[HSE06@PBE] zinc indium aluminum oxide (Zn3InAlO6) (R3m), neutral missing O atom (site 6 of 6), 33-atom simulation cell: calculated maximum bandgap in the neighbourhood of the Fermi energy = 1.935 eV, calculated highest occupied to lowest unoccupied eigenvalue gap = 1.935 eV
[HSE06@PBE] InSb3Se3Te3, neutral Te on the Se site (site 1 of 3) in a sheet, 20-atom simulation cell: calculated maximum bandgap in the neighbourhood of the Fermi energy = 0.798 eV, calculated highest occupied to lowest unoccupied eigenvalue gap = 0.798 eV